Calculated properties

Crystal; Symmetry; Functional; B0 [GPa]
CaAs₂O₆; C2/c; r2SCAN meta-GGA; 46
Rb2SnTe4; Pnma; r2SCAN+rVV10; 17
Na₂Fe₄CrV₅O₁₆; C222₁; r2SCAN+U; 185
La₂RuN₃; C2/c; r2SCAN+rVV10; 158